Computed values

A Ga atom (neighbours O at 1.79, 1.83 and 1.89 Å; H at 1.58 Å; nearest metal Zn at 2.90 Å; 1.58 Å from the defect) at interstitial H (charge -1; as H on metal; nearest metals Ga at 1.6 Å, Zn at 2.0 Å, Ga at 2.7 Å, Ga at 2.8 Å and Zn at 3.0 Å) in InGaZnO4 quenched into the amorphous state at 3 K ps⁻¹ was studied in LAK ΔSCF on r2SCAN geometries (remark: not checked against measurements; a learned potential made the glass; usually not the lowest form at this charge; without the cell's charged background, about 0.2 eV higher per unit of positive charge), where its Ga 2p BE shift vs. mean Ga BE of the defect-free film equals -0.22 eV.